Computed values

Formula, Space group, Method, Compression modulus [GPa]
gold arsenide (AuAs), No. 63, PET-OMAD-S (machine-learned potential), 75
tantalum iron cobalt silicide (TaFeCoSi), No. 216, HSE06, 235
intermetallic Ni3ZnAl2, No. 123, HISS, 170
AgGaP2Se2S4, No. 1, rVV10, 32
intermetallic NiSn2, No. 225, HISS, 101
Na2GaI3, Immm, PET-MAD-S 1.6 (machine-learned potential), 17
ordered Nb3Mo1.5W0.5, No. 38, PET-OMAD-S (machine-learned potential), 190
ordered InAs0.4Sb0.6, No. 160, PET-OMAD-S (machine-learned potential), 45
Cd2SnGeN4, No. 82, PET-MAD-S 1.6 (machine-learned potential), 144
FeRhCu4, Amm2, MACE-MPA-0 (machine-learned potential), 155
half-Heusler ScPtBi, -, PBEsol, 110
cesium actinium lanthanum selenide (Cs2AcLaSe4), No. 10, HSE06, 32
zirconium vanadium carbide (Zr2VC3), No. 123, PET-OMat-S (machine-learned potential), 225
Sn2Au4SbBi, No. 139, PET-MAD-S 1.6 (machine-learned potential), 85
Sn8Si7C, No. 160, PBEsol, 62
PbSi3CGe3, No. 38, PET-OMAD-S (machine-learned potential), 74
HfTh2O3I6, No. 8, HSE06+D3(BJ), 51
yttrium indium oxide (Y3InO), No. 221, PBEsol, 90
CdMg3SeTe3, No. 38, PBEsol, 40
Au6Sb3Te2Se, No. 8, r2SCAN, 42
zirconium tin nitride (ZrSn5N8), No. 166, PBEsol, 180
GaPOS3, No. 1, PBEsol, 26
intermetallic HfMoGa, No. 74, PBEsol, 173
intermetallic V6CuNi, No. 200, PBEsol, 209